Calculated properties

We ran DD-RSH-CAM on a Sb(Cd) center in greenockite (CdS) and found that its distance from the Sb atom to its nearest neighbour, S (charge +3) is 2.34 Å, its displacement of the Sb atom from the lattice site (charge +3) is 0.03 Å, its distance from the Sb atom to its nearest neighbour, S (charge +2) is 2.50 Å, its displacement of the Sb atom from the lattice site (charge +2) is 0.04 Å, its distance from the Sb atom to its nearest neighbour, S (charge +1) is 2.60 Å and its displacement of the Sb atom from the lattice site (charge +1) is 0.07 Å.